{"formula": "MnSSe₄Zn₄", "sg": "Imm2, no. 44", "xc": "r2SCAN meta-GGA", "E_f [eV per atom]": -0.89}
{"formula": "CdGa₄Sb₄Se", "sg": "R3m, no. 160", "xc": "an independent-particle absorption spectrum (r2SCAN, shifted to HSE06's gap)", "computed absorption onset relative to the band gap [eV]": 0.23, "refractive-index anisotropy at 589 nm": 0.256, "n(589 nm)": 4.28}
{"formula": "Al8BiP7", "sg": "F-43m", "xc": "r2SCAN meta-GGA", "shear modulus [GPa]": 47, "E [GPa]": 118}
{"formula": "bcc Fe", "sg": "Im-3m", "case": "(100) surface", "xc": "r2SCAN+rVV10", "γ_surf [J m⁻²]": 2.67, "experiment": "Fe (δ, Im-3m): mean surface energy = 2.08 J/m² (solid at melting point)"}
{"formula": "Cu₄Te₄Zr", "sg": "I-42m, no. 121", "xc": "r2SCAN meta-GGA", "atomic volume [A^3/atom]": 24.8}
{"formula": "AsSbSe₃", "sg": "P2₁/c, no. 14", "xc": "r2SCAN+rVV10", "E_f [eV per atom]": -0.19}
{"formula": "AuGaS₃Zn", "sg": "P1, no. 1", "xc": "r2SCAN+rVV10", "shear modulus [GPa]": 22, "E [GPa]": 58}
{"formula": "Ir₃SiY₂(01-12) slab", "sg": "R-3m, no. 166", "xc": "r2SCAN meta-GGA", "WF [eV]": 3.57}